Computed values

Formula, System, Theory, Remark, Result
cubic perovskite TiSrO3, interstitial Mo (Mo_i), r2SCAN with HSE06 band edges, a lower state may be missing; a further charge may be stable, most positive thermodynamically stable charge state 6 e; lowest charge state that is stable 0.00 e
wurtzite AlN with Ca on 16.7% of the cation sites and Sn on 16.7% of the cation sites, "stress-free, one quasi-random Al32Ca8Sn8N48 cell", r2SCAN+rVV10, -, cell volume normalised by the number of cation sites 24.25 Å^3; lattice constant ratio (c/a) 1.594; average internal parameter u 0.3833
fluorinated silicate glass (SiOF) containing 7 at.% F (Si36F8O68 cell), "reaction Si-F + HF → Si-F + HF of one molecule with one Si-F bond, at one 1.58 Å bond picked as typical, with the attacked Si bonded to F at 1.58, O at 1.60, O at 1.61 and O at 1.61 Å, and the leaving F to 1 Si, in the product", r2SCAN+rVV10, the glass is a bond-switching model, Si–F distance (attacked atom to the molecule's F) 1.58 Å
unterminated Ru(0001) versus AlN(0001) bearing three NH2 and one NH3 per four top-layer Al atoms (one on each atom), "initial uptake of tricarbonyl(trimethylenemethane)ruthenium after the inhibitor 3-hexyne (100 Pa; a layer with a one-molecule gap in each cell wherever it stays), p_precursor = 10 Pa", transition-state theory on optB88-vdW//r2SCAN+rVV10 (no better than guessing on published processes), "r2SCAN+rVV10 missed its lab check on sticking probabilities; first steps on ideal surfaces, not a film's selectivity; this approach missed its lab check on selectivity; uptake on AlN may be too low; uptake on Ru(0001) is rough", log10[uptake rate on Ru(0001) / uptake rate on AlN] at 150 °C 1.8; log10[uptake rate on Ru(0001) / uptake rate on AlN] at 250 °C 1.1; log10[uptake rate on Ru(0001) / uptake rate on AlN] at 350 °C 0.7